Calculated properties

Crystal & Space group & System & Functional & Remark & Result \\
\hline
C$_{14}$H$_{8}$Fe$_{2}$N$_{6}$O$_{4}$S$_{4}$ & No. 2 & at 6 GPa & DD-RSH-CAM & - & largest local spin magnetic moment μ$_{spin}$ 3.674 μ_B \\
ScTi$_{2}$MnO$_{6}$ & No. 146 & - & hybrid DFT (HSE06) & doubtful & largest local spin magnetic moment μ$_{spin}$ 4.541 μ_B \\
VClBr$_{3}$ & No. 31 & at 0.5 GPa & HSE06+D3(BJ) & - & largest local spin magnetic moment μ$_{spin}$ 1.052 μ_B \\
H$_{4}$NiO$_{2}$F$_{2}$ & No. 12 & - & r2SCAN+rVV10 & - & largest local spin magnetic moment μ$_{spin}$ 1.752 μ_B; median of the energy distribution of optical transitions 14.48 eV \\
MgVF$_{6}$ & No. 12 & under biaxial strain of -1% in the (100) plane & DFT (r2SCAN) & - & largest local spin magnetic moment μ$_{spin}$ 0.841 μ_B; elastic strain energy 0.796 meV atom⁻¹; avg. in-plane stress (+ = tension) -1.001 GPa \\
Rb2FeSe2O6 & R-3m & on the lattice of K2FeSe2O6 & OFR2 & - & largest local spin magnetic moment μ$_{spin}$ 3.566 μ_B \\
Mn$_{2}$CoS$_{2}$O$_{4}$ & No. 8 & -0.8% [010] uniaxial strain & HISS & - & largest local spin magnetic moment μ$_{spin}$ 2.956 μ_B \\
Cs$_{2}$MnCl$_{5}$Br & No. 107 & up-up-down spin configuration & PBEsol+U & - & largest local spin magnetic moment μ$_{spin}$ 3.093 μ_B; energy relative to the ferromagnetically initialized state -2.465 meV per Mn atom \\
Na$_{2}$LiMnH$_{6}$ & No. 164 & - & WC & - & largest local spin magnetic moment μ$_{spin}$ 1.928 μ_B \\
Ce$_{2}$Ir$_{3}$PdSi$_{4}$ & No. 115 & at 10 GPa & DFT-PBEsol & doubtful & largest local spin magnetic moment μ$_{spin}$ 0.000 μ_B \\
Ba$_{6}$Ni$_{5}$O$_{15}$ & No. 155 & at 6 GPa & DFT (r2SCAN) & - & largest local spin magnetic moment μ$_{spin}$ 1.609 μ_B \\
BaTaRhO$_{6}$ & No. 149 & - & hybrid DFT (HSE06) & - & largest local spin magnetic moment μ$_{spin}$ 1.230 μ_B \\